the lead ruthenium oxide Pb<sub>2</sub>Ru<sub>2</sub>O<sub>7</sub> (P2/c) was studied in r2SCAN, where its formation energy equals -1.1 eV/atom.

KSbO<sub>3</sub> (I4<sub>1</sub>32) was studied in r2SCAN, where its formation energy equals -1.7 eV/atom.

Within PBE, the uranium tantalum nitride UTaN<sub>3</sub> (Pnma) is found to have a formation energy of -1.2 eV/atom.

Within PBE, the lanthanum cobalt carbide LaCoC (P4<sub>2</sub>/mmc) is found to have a formation energy of -0.2 eV/atom.